Computed values

## La₂RhIn₄Pb₂ (I4/mmm), with the lattice vectors of La₂RhIn₄Ge₂
r2SCAN meta-GGA results
bulk elastic modulus: 103 GPa

## TbPtP (F4̄3m)
r2SCAN meta-GGA results
bulk elastic modulus: 132 GPa

## RbCaSbCl₆ (P312)
DFT (PBEsol) results
bulk elastic modulus: 13 GPa

## Mg2HgCdSe4 (P3m1)
MACE-MPA-0 (machine-learned potential) results
bulk elastic modulus: 42 GPa

## Mg₂LaSbO₆ (R3)
r2SCAN meta-GGA results
bulk elastic modulus: 129 GPa

## AgMnZnAsTe₄ (I4̄)
PET-OMat-S (machine-learned potential) results
bulk elastic modulus: 39 GPa

## Sr2IrGe (R3m)
DFT (PBEsol) results
bulk elastic modulus: 29 GPa

## Ba₄Al₆O₁₂S (I4̄3m)
MACE-MPA-0 (machine-learned potential) results
bulk elastic modulus: 69 GPa

## Cd₃Hg₃SSe₅ (Cm)
MACE-MPA-0 (machine-learned potential) results
bulk elastic modulus: 40 GPa

## Fe₂CoMn₃ (P2/m)
PET-OMat-S (machine-learned potential) results
remark: not the ground state
bulk elastic modulus: 116 GPa

## ordered ZnS₀.₂₅Se₀.₂₅Te₀.₅ (P4̄m2)
DFT (PBEsol) results
bulk elastic modulus: 59 GPa

## BaRhSi (P2₁3)
PET-OMat-S (machine-learned potential) results
bulk elastic modulus: 70 GPa

## Sn3HfO8 (C222)
DFT (PBEsol) results
bulk elastic modulus: 162 GPa

## L12 TiIr3 (Pm-3m), at 2 GPa
r2SCAN meta-GGA results
bulk elastic modulus: 329 GPa

## Cr3Si (Fm-3m)
DFT-LDA results
bulk elastic modulus: 257 GPa

## Ba₄BiTe₂Br (I4/mmm)
r2SCAN meta-GGA results
bulk elastic modulus: 27 GPa